Computed values

## CoCu (space group Pm-3m), at 10 GPa
PBEsol+DMFT results
largest lasting moment of a d shell in the paramagnet: 1.039 μB
largest instantaneous moment of a d shell: 1.636 μB
mass enhancement of the quasiparticles: 2.757

## Sc3Fe2Cu6Ni (space group R-3m, no. 166)
PBEsol+DMFT results
largest lasting moment of a d shell in the paramagnet: 1.609 μB
largest instantaneous moment of a d shell: 2.250 μB
mass enhancement of the quasiparticles: 2.491

## B11 TiAu, -0.8% uniaxial strain along [001]
PBEsol+DMFT results
largest lasting moment of a d shell in the paramagnet: 0.100 μB
largest instantaneous moment of a d shell: 1.660 μB
mass enhancement of the quasiparticles: 1.156

## Ti2CoPd (space group P4/mmm, no. 123)
PBEsol+DMFT results
largest lasting moment of a d shell in the paramagnet: 0.322 μB
largest instantaneous moment of a d shell: 1.651 μB
mass enhancement of the quasiparticles: 1.378

## CrAu5 (space group Cmmm), -1.2% uniaxial strain along [010]
PBEsol+DMFT results
largest lasting moment of a d shell in the paramagnet: 4.445 μB
largest instantaneous moment of a d shell: 4.512 μB

## TaTi2Se6 (space group C2/m, no. 12)
PBEsol+DMFT results
largest lasting moment of a d shell in the paramagnet: 0.113 μB
largest instantaneous moment of a d shell: 1.494 μB
mass enhancement of the quasiparticles: 1.093

## Na2MnS2 (space group Ibam, no. 72), on the lattice of Na2CoS2
PBEsol+DMFT results
largest lasting moment of a d shell in the paramagnet: 4.630 μB
largest instantaneous moment of a d shell: 4.670 μB

## CrCo4 (space group I4/m, no. 87)
PBEsol+DMFT results
largest lasting moment of a d shell in the paramagnet: 0.395 μB
largest instantaneous moment of a d shell: 2.087 μB
mass enhancement of the quasiparticles: 1.685

## Pt5Ni3 (space group Cmmm, no. 65)
PBEsol+DMFT results
largest lasting moment of a d shell in the paramagnet: 0.409 μB
largest instantaneous moment of a d shell: 1.064 μB
mass enhancement of the quasiparticles: 1.699

## Ti2CrCoPt2Al2 (space group Pmmm, no. 47), +1.5% uniaxial strain along [100], other dimensions held
PBEsol+DMFT results
largest lasting moment of a d shell in the paramagnet: 0.525 μB
largest instantaneous moment of a d shell: 1.866 μB
mass enhancement of the quasiparticles: 1.562

## MnZn12 (space group Im-3, no. 204), on the lattice of MnAl12
PBEsol+DMFT results
largest lasting moment of a d shell in the paramagnet: 2.796 μB
largest instantaneous moment of a d shell: 3.086 μB

## MnAgCu2 (space group R-3m), at 5 GPa
PBEsol+DMFT results
largest lasting moment of a d shell in the paramagnet: 3.628 μB
largest instantaneous moment of a d shell: 3.738 μB

## CuS2O7 (space group P-1, no. 2), at 9 GPa
PBEsol+DMFT results
largest lasting moment of a d shell in the paramagnet: 0.936 μB
largest instantaneous moment of a d shell: 0.975 μB

## FePtPdMn (space group I-4m2, no. 119)
PBEsol+DMFT results
largest lasting moment of a d shell in the paramagnet: 3.756 μB
largest instantaneous moment of a d shell: 3.885 μB

## Mn3Cu5 (space group P2/m, no. 10), on the lattice of Mn3Pd5
PBEsol+DMFT results
largest lasting moment of a d shell in the paramagnet: 3.746 μB
largest instantaneous moment of a d shell: 3.842 μB

## GdCr2Ge2 (space group I4/mmm, no. 139)
PBEsol+DMFT results
largest lasting moment of a d shell in the paramagnet: 2.226 μB
largest instantaneous moment of a d shell: 2.906 μB

## MnBAsO (space group Pmc2_1, no. 26), at 12 GPa
PBEsol+DMFT results
largest lasting moment of a d shell in the paramagnet: 3.479 μB
largest instantaneous moment of a d shell: 3.648 μB

## WMn3Te8 (space group R-3m, no. 166)
PBEsol+DMFT results
largest lasting moment of a d shell in the paramagnet: 3.170 μB
largest instantaneous moment of a d shell: 3.389 μB

## WCo (space group Pmma, no. 51)
PBEsol+DMFT results
largest lasting moment of a d shell in the paramagnet: 0.168 μB
largest instantaneous moment of a d shell: 1.465 μB
mass enhancement of the quasiparticles: 1.238

## BaSrCrSnO6 (space group F-43m, no. 216), +1.5% biaxial strain in the (001) plane
PBEsol+DMFT results
largest lasting moment of a d shell in the paramagnet: 1.989 μB
largest instantaneous moment of a d shell: 2.324 μB

## Mg3TiRh4 (space group P4/mmm, no. 123), +2.4% uniaxial strain along [001]
PBEsol+DMFT results
largest lasting moment of a d shell in the paramagnet: 0.088 μB
largest instantaneous moment of a d shell: 1.542 μB
mass enhancement of the quasiparticles: 1.113

## Co4Ni3Cu (space group P2/m, no. 10)
PBEsol+DMFT results
largest lasting moment of a d shell in the paramagnet: 1.030 μB
largest instantaneous moment of a d shell: 1.664 μB
mass enhancement of the quasiparticles: 2.396

## MoZn5 (space group P-62m, no. 189)
PBEsol+DMFT results
largest lasting moment of a d shell in the paramagnet: 0.421 μB
largest instantaneous moment of a d shell: 1.858 μB
mass enhancement of the quasiparticles: 1.261

## CrP2Se6 (space group R3, no. 146), +3% biaxial strain in the (0001) plane, other dimensions held
PBEsol+DMFT results
largest lasting moment of a d shell in the paramagnet: 2.818 μB
largest instantaneous moment of a d shell: 3.171 μB

## TaW4MoP6 (space group P3m1, no. 156)
PBEsol+DMFT results
largest lasting moment of a d shell in the paramagnet: 0.160 μB
largest instantaneous moment of a d shell: 1.778 μB
mass enhancement of the quasiparticles: 1.028

## Cr2PdTe6 (space group P-31m, no. 162), at 4 GPa
PBEsol+DMFT results
largest lasting moment of a d shell in the paramagnet: 2.937 μB
largest instantaneous moment of a d shell: 3.234 μB

## Cr3Ge (space group Fm-3m, no. 225)
PBEsol+DMFT results
largest lasting moment of a d shell in the paramagnet: 0.611 μB
largest instantaneous moment of a d shell: 2.109 μB
mass enhancement of the quasiparticles: 1.599

## epsilon-cobalt (space group P4_132, no. 213)
PBEsol+DMFT results
largest lasting moment of a d shell in the paramagnet: 0.805 μB
largest instantaneous moment of a d shell: 1.631 μB
mass enhancement of the quasiparticles: 2.158

## Heusler TaCo2Al
PBEsol+DMFT results
largest lasting moment of a d shell in the paramagnet: 0.475 μB
largest instantaneous moment of a d shell: 1.448 μB
mass enhancement of the quasiparticles: 1.842

## MnCo2Pb (space group Fm-3m), on the lattice of MnCo2Sn
PBEsol+DMFT results
largest lasting moment of a d shell in the paramagnet: 3.558 μB
largest instantaneous moment of a d shell: 3.704 μB

## FePbGe (space group Ima2, no. 46)
PBEsol+DMFT results
largest lasting moment of a d shell in the paramagnet: 1.785 μB
largest instantaneous moment of a d shell: 2.328 μB
mass enhancement of the quasiparticles: 4.636

## Fe6BSi2 (space group P-62m, no. 189), +1.5% biaxial strain in the (0001) plane
PBEsol+DMFT results
largest lasting moment of a d shell in the paramagnet: 1.511 μB
largest instantaneous moment of a d shell: 2.141 μB
mass enhancement of the quasiparticles: 3.402